bare W(110), reaction HfCp(NMe2)3 → Hf(C5H5)(NMe2)2* + NMe2* (HfCp(NMe2)3 = (cyclopentadienyl)tris(dimethylamido)hafnium) at a full inhibitor layer of 1,3-dimethylimidazol-2-ylidene (bound by IMe → C5H7N2* + ½ H2; 3.4 per nm²), 1.48 nm² cell, gas at 10 Pa
functional: transition-state theory on r2SCAN+rVV10
remark: not checked against measurements; from a constrained structure, not a true saddle; the inhibitors move aside, over an unknown barrier; with estimated vibrations
log10 of the pre-exponential factor for the reaction from the adsorbed state in s⁻¹ at 250 °C: 8.2
log10 k_fwd (k_fwd in s⁻¹, adsorbed reactant) at 250 °C: -45.1

clean Mo(110), reaction [C4H7O]* + Hf(NMe2)4 → NMe2* + [C4H7O]Hf(NMe2)3* (Hf(NMe2)4 = tetrakis(dimethylamido)hafnium) at a full inhibitor layer of butanal (bound by butanal → C4H7O* + ½ H2; 5.9 per nm²), less one molecule per cell,, 1.54 nm² supercell, gas pressure 10 Pa
functional: transition-state theory on r2SCAN+rVV10
remark: not checked against measurements; from a constrained structure, not a true saddle; with estimated vibrations
log10 of the pre-exponential factor for the reaction from the adsorbed state in s⁻¹ at 250 °C: 9.1
log10 k_fwd (k_fwd in s⁻¹, adsorbed reactant) at 250 °C: -27.1

amorphous SiO2 surface with an OH density of 4.1 nm⁻², reaction O-[C8H11O2Si]* + MoCl5 → O-MoCl4* + [C8H11O2Si]Cl at a full inhibitor layer of trimethoxy(phenyl)silane (bound by SiPh(OMe)3 + H* → SiC8H11O2* + CH4O; 2.1 per nm²), less one molecule per cell,, 1.45 nm² supercell, gas pressure 10 Pa
functional: transition-state theory on r2SCAN+rVV10
remark: not checked against measurements; one patch of a glass that a learned potential made; the reference layer relaxed to a lower form; the slab has a lower form; with estimated vibrations
log10 of the pre-exponential factor for the reaction from the adsorbed state in s⁻¹ at 400 °C: 13.2
log10 k_fwd (k_fwd in s⁻¹, adsorbed reactant) at 400 °C: -5.9

clean TiN(100), reaction [C6H4N3]* + Ru(tmm)(CO)3 → [C6H4N3]Ru(tmm)(CO)2* + CO (Ru(tmm)(CO)3 = tricarbonyl(trimethylenemethane)ruthenium) at a full inhibitor layer of benzotriazole (bound by benzotriazole → C6H4N3* + ½ H2; 5.0 per nm²), less one molecule per cell,, 1.78 nm² supercell, gas pressure 10 Pa
functional: transition-state theory on r2SCAN+rVV10
remark: not checked against measurements; from a constrained structure, not a true saddle; with estimated vibrations
log10 of the pre-exponential factor for the reaction from the adsorbed state in s⁻¹ at 250 °C: 11.3
log10 k_fwd (k_fwd in s⁻¹, adsorbed reactant) at 250 °C: -37.0

amorphous HfO2 surface with an OH density of 6.7 nm⁻², reaction MoCl5 → MoCl4* + Cl* at a full inhibitor layer of aniline (bound by aniline + OH* → C6H6N* + H2O; 4.2 per nm²), less one molecule per cell,, 1.19 nm² supercell, gas pressure 10 Pa
functional: transition-state theory on r2SCAN+rVV10
remark: not checked against measurements; from a constrained structure, not a true saddle; one patch of a glass that a learned potential made; with estimated vibrations
log10 of the pre-exponential factor for the reaction from the adsorbed state in s⁻¹ at 400 °C: 13.5
log10 k_fwd (k_fwd in s⁻¹, adsorbed reactant) at 400 °C: 8.4

clean Ru(0001), reaction [C2H3O2]* + Hf(MeCp)2Me(OMe) → Me* + [C2H3O2]Hf(MeCp)2(OMe)* (Hf(MeCp)2Me(OMe) = methoxo(methyl)bis(methylcyclopentadienyl)hafnium) at a full inhibitor layer of acetic acid (bound by AcOH → C2H3O2* + ½ H2; 7.6 per nm²), 1.57 nm² supercell, gas pressure 10 Pa
functional: transition-state theory on r2SCAN+rVV10
remark: not checked against measurements; from a constrained structure, not a true saddle; with estimated vibrations
log10 of the pre-exponential factor for the reaction from the adsorbed state in s⁻¹ at 250 °C: 10.5
log10 k_fwd (k_fwd in s⁻¹, adsorbed reactant) at 250 °C: -29.9

amorphous Al2O3 surface with an OH density of 7.2 nm⁻², reaction MoCl5 → MoCl4* + Cl* at a full inhibitor layer of ethanol (bound by EtOH + OH* → C2H5O* + H2O; 5.4 per nm²), 1.11 nm² supercell, gas pressure 10 Pa
functional: transition-state theory on r2SCAN+rVV10
remark: not checked against measurements; from a constrained structure, not a true saddle; one patch of a glass that a learned potential made; the slab has a lower form; the top may be a constrained point on the way into the layer; with estimated vibrations
log10 of the pre-exponential factor for the reaction from the adsorbed state in s⁻¹ at 400 °C: 15.0
log10 k_fwd (k_fwd in s⁻¹, adsorbed reactant) at 400 °C: 5.1

clean Cu(111), reaction Ru(tmm)(CO)3 → Ru(CO)3* + tmm* (Ru(tmm)(CO)3 = tricarbonyl(trimethylenemethane)ruthenium) at a full inhibitor layer of CF3COOH (bound by CF3COOH → C2O2F3* + ½ H2; 6.1 per nm²), 1.48 nm² supercell, gas pressure 10 Pa
functional: transition-state theory on r2SCAN+rVV10
remark: not checked against measurements; a surface atom is drawn up, over an unknown barrier; from a constrained structure, not a true saddle; with estimated vibrations
log10 of the pre-exponential factor for the reaction from the adsorbed state in s⁻¹ at 250 °C: 13.3
log10 k_fwd (k_fwd in s⁻¹, adsorbed reactant) at 250 °C: -22.4

amorphous Si3N4 with 4.3 NH2 and 4.3 NH per nm², reaction [C4H8O]* + Mo(CO)6 → [C4H8O]Mo(CO)5* + CO at a full inhibitor layer of butanal (bound by butanal → C4H8O*; 0.9 per nm²), 1.16 nm² cell, gas at 10 Pa
functional: transition-state theory on r2SCAN+rVV10
remark: not checked against measurements; a higher saddle may lie on the way; from a constrained structure, not a true saddle; its edge-sharing tetrahedra may be unusually reactive; one patch of a glass that a learned potential made; the slab has a lower form; with estimated vibrations
log10 of the pre-exponential factor for the reaction from the adsorbed state in s⁻¹ at 250 °C: 12.2
log10 k_fwd (k_fwd in s⁻¹, adsorbed reactant) at 250 °C: -11.6

amorphous Ta2O5 surface with an OH density of 4.7 nm⁻², reaction MoCl5 → MoCl4* + Cl* at a full inhibitor layer of (dimethylamino)trimethylsilane (bound by SiMe3(NMe2) + H* → SiC3H9* + C2H7N; 3.9 per nm²), 1.27 nm² supercell, gas pressure 10 Pa
functional: transition-state theory on r2SCAN+rVV10
remark: not checked against measurements; from a constrained structure, not a true saddle; includes a rearrangement of the surface; one patch of a glass that a learned potential made; the slab has a lower form; with estimated vibrations
log10 of the pre-exponential factor for the reaction from the adsorbed state in s⁻¹ at 400 °C: 12.8
log10 k_fwd (k_fwd in s⁻¹, adsorbed reactant) at 400 °C: -11.5

amorphous TiO2 surface with an OH density of 4.1 nm⁻², reaction O-H* + MoO2Cl2 → O-MoO2Cl* + HCl at a full inhibitor layer of ethanol (bound by EtOH + OH* → C2H5O* + H2O; 4.1 per nm²), less one molecule per cell,, 1.46 nm² supercell, gas pressure 10 Pa
functional: transition-state theory on r2SCAN+rVV10
remark: not checked against measurements; from a constrained structure, not a true saddle; one patch of a glass that a learned potential made; the products lie above the transition state; with estimated vibrations
log10 of the pre-exponential factor for the reaction from the adsorbed state in s⁻¹ at 400 °C: 13.2
log10 k_fwd (k_fwd in s⁻¹, adsorbed reactant) at 400 °C: 4.3